Q: What does HSE06 give for a zinc-on-lithium substitution in tetragonal Li$_2$CuAsS$_4$ in I$\bar{4}$2m, #121 (1 out of 8) (remark: doubtful: it includes the strain energy of another functional's geometry)?
A: The substitution energy is 1.7 eV.

Task: estimate the LDA result for an aluminum-on-silicon substitution (site 1 of 4) in orthorhombic Ge$_2$Si$_2$C in Imm2, #44 (1 out of 20) (remark: doubtful: it includes the strain energy of another functional's geometry).
Answer: substitution energy 0.5 eV

Q: What does HSE06 give for a magnesium-on-titanium substitution in hexagonal ZrTi$_6$Sb$_6$ in P6/mmm, #191 (1 out of 12)?
A: The substitution energy is 1.5 eV.

Q: What does PBEsol give for a silver-on-copper substitution in monoclinic La$_2$Cu$_2$Ga in C2/m, #12 (1 out of 14)?
A: The substitution energy is 0.0 eV.

Task: estimate the r²SCAN+rVV10 result for Ni substituting for Ru in Ta2RuCo5 in Cmmm (1 in 4).
Answer: substitution energy -0.3 eV

Task: estimate the r2SCAN result for a titanium-on-manganese substitution in triclinic Mn$_2$Pd$_6$Sn in P$\bar{1}$, #2 (1 out of 8) (remark: doubtful: it includes the strain energy of another functional's geometry).
Answer: substitution energy -0.7 eV

Q: What does r2SCAN give for an indium-on-bismuth substitution (9-fold site) in tetragonal Ba$_{10}$Bi$_4$O$_3$ in I4/mmm, #139 (1 out of 8)?
A: The substitution energy is 1.5 eV.

Task: estimate the HSE06 result for a zirconium-on-niobium substitution in hexagonal LiNbTe$_2$ in P6$_3$/mmc, #194 (1 out of 8) (remark: doubtful: it includes the strain energy of another functional's geometry).
Answer: substitution energy -1.0 eV